Calculated properties

F-terminated Ge(110) with one F per top-layer Ge atom, etch step (*Ge)(*GeF)GeF2 + H(g) → (*GeF)GeHF2 + *Ge• (H• breaking the Ge-Ge back bond; once the site has reacted with 1 F2), 1.36 nm² surface cell by r²SCAN+rVV10 → new Ge–H bond length in the product 1.51 angstrom